Hf2Zr4Sn2Ge [Amm2] by r2SCAN -> D(E) averaged from about 0.4 eV below to about 0.4 eV above EF 0.481 states/eV per atom, mixing energy relative to Hf₆Sn₂Ge and Zr₆Sn₂Ge in the P6̄2m structure -28.43 meV atom⁻¹
rhombohedral Co₃TeO₆ [R3], Li incorporated on the Co sublattice (site 3 of 3), 1/12 substitution by r2SCAN (remark: not the ground state) -> D(E) averaged from about 0.4 eV below to about 0.4 eV above EF 0.406 states/eV per atom, DOS spin polarization near EF -75.46 %, total spin magnetic moment of the cell 34 μ_B, maximum local spin moment 2.747 μ_B
tetragonal MgAuZn₂ [I4/mmm] by r²SCAN+SOC -> D(E) averaged from about 0.4 eV below to about 0.4 eV above EF 0.217 states/eV per atom
cubic Cu₇Ge [Fm3̄m] by r2SCAN (remark: doubtful) -> D(E) averaged from about 0.4 eV below to about 0.4 eV above EF 0.292 states/eV per atom
tetragonal CoPt₉Ni₂ [P4/mmm] by r2SCAN -> D(E) averaged from about 0.4 eV below to about 0.4 eV above EF 1.072 states/eV per atom, DOS spin polarization near EF -35.15 %, maximum local spin moment 2.298 μ_B
monoclinic Ba₄Au₅Ge₃ [Cm], neutral Ba vacancy (next to 6 Au, 1 Ba and 6 Ge), supercell of 36 atoms by r²SCAN+rVV10+SOC -> D(E) averaged from about 0.4 eV below to about 0.4 eV above EF 0.397 states/eV per atom
SrNiGe2 [R-3m], neutral Ge-on-Ni antisite, 32-atom cell by r²SCAN+rVV10 -> D(E) averaged from about 0.4 eV below to about 0.4 eV above EF 0.300 states/eV per atom
Sr3Al11 [C2/m], Ga substituting for Al (12-fold site), 1 in 22 by HSE06 -> D(E) averaged from about 0.4 eV below to about 0.4 eV above EF 0.323 states/eV per atom
hexagonal Y₅Sn₃ [P6₃/mcm], La incorporated on the Y sublattice (15-fold site), 1/20 substitution by r2SCAN -> D(E) averaged from about 0.4 eV below to about 0.4 eV above EF 0.605 states/eV per atom
monoclinic Hf₃Rh₂PdGaAl₂ [Cm], Mn incorporated on the Rh sublattice, 1/6 substitution by r2SCAN -> D(E) averaged from about 0.4 eV below to about 0.4 eV above EF 0.468 states/eV per atom
tetragonal La₂Sc₂Bi₂P [I4/mmm], As incorporated on the Bi sublattice, 1/10 substitution by HSE06 -> D(E) averaged from about 0.4 eV below to about 0.4 eV above EF 0.659 states/eV per atom
trigonal Co₁₁Pd₃ [P3m1] by r2SCAN -> D(E) averaged from about 0.4 eV below to about 0.4 eV above EF 0.744 states/eV per atom, DOS spin polarization near EF -64.00 %, maximum local spin moment 1.936 μ_B
tetragonal Pt₆AgIn [P4/mmm] by AM05 -> D(E) averaged from about 0.4 eV below to about 0.4 eV above EF 0.834 states/eV per atom
monoclinic Pt₄S₆TeSe [Cm] by rev-vdW-DF2 -> D(E) averaged from about 0.4 eV below to about 0.4 eV above EF 0.231 states/eV per atom, mixing energy relative to Pt₂S₃Se and Pt₂S₃Te in the Pm structure 1.929 meV atom⁻¹
cubic Ta₆FeIr [Pm3̄] by r²SCAN+rVV10 -> D(E) averaged from about 0.4 eV below to about 0.4 eV above EF 0.552 states/eV per atom
orthorhombic Sc₂Pt₄AlGe [Amm2] by r2SCAN -> D(E) averaged from about 0.4 eV below to about 0.4 eV above EF 0.292 states/eV per atom